At the DFT (r2SCAN) level, the CoPtNi₂(100) surface (I4̄m2) (thickness t = 5.4 Å) shows an electron spin polarization in an energy window around E_F of -71.78 % and a highest spin magnetic moment among all atomic sites of 2.216 μ_B. According to hybrid DFT (HSE06), W substituting for Sc (12-fold site) in Sc4PdIn3 (P4/mmm) (25% W) has an electronic density of states near the Fermi level (within about 0.4 eV) of 0.677 states/eV per atom.